With DD-PBE0, we obtain for amorphous indium tungsten zinc oxide (In:W:Zn = 3:1:2 in atomic ratio) with interstitial hydrogen (remark: a learned potential made the glass; the activation energy is too high, to judge by measurements on In-Ga-Zn oxides) a σ(Em) for long-range migration from the deepest site, over samples, q = +1 of 0.17 eV.